Within a mean-field microkinetic model on r2SCAN+rVV10//rev-vdW-DF2 (worse than guessing on published processes), the thermal ALD process NiCl₂ → Si₂H₆ for NiSi on NiSi(010) with mixed Ni/Si termination, axes b < a < c (doses: 10 Pa for 2 s then 100 Pa for 10 s, with 5 s purges) (remark: this model missed its lab check; growth may be false or begin too cold, as the functionals may put it too far downhill; growth from the precursor alone may be false; some by-products' volatility is assumed; saturation is unsure, as dense layers rebuild the surface; a dose's limit may be the assumed depth at some temperatures; near this end, the deposit may be partly another silicide or the metal) is found to have a lowest temperature of the ALD window (scanned from 50 to 400 °C) of 50 °C and a highest temperature of the ALD window (scanned from 50 to 400 °C) of 50 °C. an Pt atom inserted into amorphous Si₃N₄ (charge q = -1, EF − E_VBM = Eg/2, mean of the per-cell minimum-energy sites) was studied in HSE06 on r2SCAN geometries (remark: not checked against measurements; a learned potential made the glass; the guest binds to a flaw of the glass in some cells; charge or spin leaves the guest in some cells; the glass settled further in some cells), where its solution energy (against a free Pt atom) equals -2.88 eV.